First-principles data

CH₃CH(CH₃)OH(a) → CH₃CH(CH₂)OH(a) + H(a) on the Ir(111) surface with a preadsorbed fluorine density of 11.6 atoms/nm², 1.03 nm² cell; rev-vdW-DF2 (remark: this method missed its lab check on clean surfaces' barriers); reaction barrier measured from the adsorbed reactant: 0.48 eV; E_TS(covered) − E_TS(clean), both relative to the gas phase: -1.61 eV
thermal ALD process for Al₃Ta with TaCl₅ as the first precursor and Al(CH₃)₃ as the second reactant on Al-terminated Al₃Ta(110), doses: 10 Pa for 2 s then 100 Pa for 10 s, with 5 s purges; a mean-field microkinetic model on r²SCAN+rVV10//rev-vdW-DF2 (worse than guessing on published processes) (remark: this model missed its lab check; saturation is unsure, as dense layers rebuild the surface; self-limited growth, off the film's composition, with solid TaC favoured; not yet steady); net growth per cycle (GPC) of Al at 200 °C: 0.00 atoms/nm²; net growth per cycle (GPC) of Ta at 200 °C: 0.75 atoms/nm²
clean amorphous InGaZnO₄ surface, surface O atom (bonded to Ga and In, and to Ga of the adsorbate; 0.2 Å below the adsorbate-free surface's top heavy atom) beside reacted GaMe3 (split into C2H6Ga (on O) and CH3 (on Ga)), coverage 0.86 per nm²; r²SCAN ΔSCF on r²SCAN+rVV10 geometries (remark: its lab check passed, but had no case like this; one small patch, and a learned potential made the glass; other products may be lower); BE(O 1s) relative to E_vac of the surface prior to adsorption (single-line experimental calibration): 536.86 eV; ΔBE(O 1s) vs. the substrate peak: 0.82 eV; initial-state contribution to the substrate-referenced oxygen 1s binding-energy shift: 0.62 eV; final-state (screening) contribution to the O 1s binding energy shift from the substrate line: 0.20 eV
freestanding (112)-oriented tetragonal ZrO₂ (P42/nmc) thin film with a thickness of 8 cation layers, indexed on a 3.6 × 3.6 × 5.2 Å cell, with 1 × (O replaced by NH) on each face per 37 Å² cell; r²SCAN on r²SCAN+rVV10 geometries (remark: not checked against measurements; it may have no barrier to the lower form; only metastable); surface energy per unit area (mean of both faces, relative to the crystal and free NH3 and H2O at 0 K): 2.1 J/m^2; energy with respect to the bulk monoclinic (P21/c) phase and isolated NH₃ and H₂O molecules at 0 K: 694.6 meV per cation; reaction energy relative to the bare film per O replaced by NH, with NH₃ consumed and H₂O released (negative if favorable): 0.967 eV
sinoite (Si₂ON₂), Sb_Si defect; r²SCAN with HSE06 band edges (remark: a charge may not be stable; the carriers may be the host's own; a further charge may be stable; this method missed its lab check); lowest stable charge state: -4 e
W native oxide, modeled as a-WO₃ with 4.1 OH/nm², reaction [C4H9S]* + MoO2Cl2 → Cl* + [C4H9S]MoO2Cl at a full inhibitor layer of butanethiol (bound by BuSH + OH* → C4H9S* + H2O; 4.1 per nm²), 1.46 nm² cell; optB88-vdW//r²SCAN+rVV10 (remark: not checked against measurements; one patch of a glass that a learned potential made; the separated products may be too high); overall energy change of reaction from isolated reactants to isolated products: 0.55 eV
4H-SiC, nearest-neighbor B_C–B_C pair, 4H polytype, charge +1, spin 1/2, on the quasi-cubic site of C and the quasi-cubic site of C, about C1 symmetry, nucleus: Si with 2 C at 1.83 to 1.84 Å and 2 B at 1.97 to 1.98 Å, 1.98 Å from the atom with the most spin; r²SCAN on HSE06 geometries (remark: probably depends on the cell's size; the isotropic part lacks core polarization); isotropic ²⁹Si hyperfine parameter A_iso: 9.11 MHz; anisotropic part b of the silicon-29 hyperfine interaction (where A∥ = a + 2b): 2.05 MHz
cubic Y₂O₃, Bᵢ defect, in the lowest form on its migration path; HSE (remark: a rival form or path lies close; not checked against measurements); lowest principal value of the force dipole tensor at defect charge q = +3, Fermi level at the top of the valence band (positive when it dilates the crystal): 7.9 eV; middle eigenvalue of the elastic dipole tensor, charge state +3, E_F at the valence band maximum (positive for lattice expansion): 11.9 eV; most positive principal value of the elastic dipole tensor for charge state +3, Fermi level pinned at the VBM (positive for an expansive defect): 14.3 eV
monoclinic HfO₂ (space group P2₁/c), Ni_Hf defect, charge -2, spin 1, about C1 symmetry, nucleus: O with 2 Hf at 2.00 to 2.06 Å and 1 Ni at 2.09 Å, 2.09 Å from the atom with the most spin; PBEsol on HSE06 geometries; a_iso(¹⁷O): -23.2 MHz; electron–nuclear dipolar coupling constant T for ¹⁷O (A∥ = A_iso + 2T): -5.35 MHz; nuclear quadrupole coupling constant of ¹⁷O: -2.20 MHz; spin density integrated over the atom's Voronoi cell: 0.061 electrons
bare Si(100) p(2×2) surface with tilted dimers, C atom (bonded to 3 H and Pt; C-Pt 2.10 Å) of intact adsorbed Pt(MeCp)Me3, coverage 0.85 per nm²; HSE06 ΔSCF on r²SCAN+rVV10 geometries (remark: not checked against measurements; partly dissociated, with a bond stretched by over 18%; at best metastable, as a reacted form is lower; a charge-transfer final state, so the main line may lie higher); core-level C 1s binding-energy shift (relative to C bonded to 3 H and Pt in gaseous Pt(MeCp)Me3): -1.10 eV
clean (110) surface of molybdenum, reaction Mo(PhEt)2 → Mo(PhEt)* + PhEt* (Mo(PhEt)2 = bis(ethylbenzene)molybdenum) at a full inhibitor layer of bis(dimethylamino)dimethylsilane (bound by SiMe2(NMe2)2 → SiC6H17N2* + ½ H2; 2.0 per nm²), 1.54 nm² cell, gas at 10 Pa; transition-state theory on rev-vdW-DF2//r²SCAN+rVV10 (remark: not checked against measurements; a higher saddle may lie on the way; from a constrained structure, not a true saddle; the inhibitors move aside, over an unknown barrier; with estimated vibrations); log10[k(250 °C)/s⁻¹] for the adsorbed precursor state reacting: -22.6
reaction Rh(C2H4)2(acac)* → Rh(C2H4)2* + acac* on Rh(211) precovered with 11.2 B per nm², 1.78 nm² cell, acac: acetylacetonate; harmonic transition-state theory on optB88-vdW//rev-vdW-DF2 (remark: the same calculation in rev-vdW-DF2 missed its lab check on clean surfaces' barriers; DFT didn't follow the whole path; may be too fast, as any rise to the separated fragments isn't counted); log10 of the rate constant of the forward reaction in s⁻¹ at 200 °C: 6.8; log10 of the rate constant of the forward reaction in s⁻¹ at 300 °C: 8.0; log10 of the rate constant of the forward reaction in s⁻¹ at 400 °C: 8.8; base-10 logarithm of the reactive sticking coefficient at 300 °C: 0.0
amorphous TiO2 with 4.1 OH per nm², reaction O-H* + TiCl4 → O-TiCl3* + HCl at a full inhibitor layer of butanethiol (bound by BuSH + OH* → C4H9S* + H2O; 2.7 per nm²), 1.46 nm² cell; ωB97M-V//r²SCAN+rVV10 (remark: not checked against measurements; an unconfirmed saddle; one patch of a glass that a learned potential made); energy of the transition state with respect to the separated reactants: -0.66 eV; activation barrier relative to the adsorbed state: 1.04 eV; inhibitor-induced shift in transition-state energy (inhibited minus uninhibited surface, each at its best site): 0.32 eV
fluorinated β-Ga₂O₃(010) with 11.6×10¹⁴ F/cm², ligand transfer F* + TiCl4 → Cl* + TiFCl3, which hands Cl to a top Ga atom (originally bonded to 3 F and 2 O), 1.37 nm² cell; RPBE//r²SCAN+rVV10 (remark: r2SCAN+rVV10 missed its lab check on barriers; a higher saddle may lie on the way; a lower path may exist; the saddle may be that of another motion; the surface is metastable, as it has a lower form); E_a from the adsorbed state: 0.21 eV; E_TS − E_separated reactants: 0.27 eV; reverse reaction barrier with the products still adsorbed: 0.42 eV; overall activation energy with desorption included, taken as the largest climb from any state to a later one: 0.27 eV
the reaction Nb(Cp)* + H* → Nb* + CpH* on Si-terminated NbSi2(10-12); rev-vdW-DF2 (remark: this method missed its lab check; the saddle has no imaginary mode on a rigid slab; the saddle is only one stage's, and another may be higher; the barrier may be too low, as DFT didn't follow the whole path; DFT didn't follow the whole path); E_a relative to separately adsorbed reactants: 3.72 eV
In-Ga-Zn oxide (amorphous, 1:3:2 metal atomic ratio), Zn atom (neighbours O at 2.01, 2.01, 2.09, 2.10 and 2.21 Å; nearest metal Ga at 2.88 Å; 2.74 Å from the defect) at an O vacancy (charge +2; the missing O was bonded to 2 In and 1 Zn; nearest metals In at 2.2 Å, In at 2.5 Å, Zn at 2.7 Å, Ga at 3.4 Å and Ga at 3.5 Å); LAK on r²SCAN geometries (remark: such values missed their lab check; a learned potential made the glass; includes a lasting rearrangement of the glass); ⁶⁷Zn NMR quadrupolar coupling parameter C_Q: 30.4 MHz; quadrupolar asymmetry: 0.07